Within DFT (LDA), Na4BrCl3 (Pm-3m) is found to have a formation energy referenced to the Fm-3m phases of NaCl and NaBr of 11.23 meV/atom. Na4Br3Cl (Pm-3m) was studied in DFT-PBEsol, where its formation energy referenced to the Fm-3m phases of NaCl and NaBr equals 8.267 meV/atom.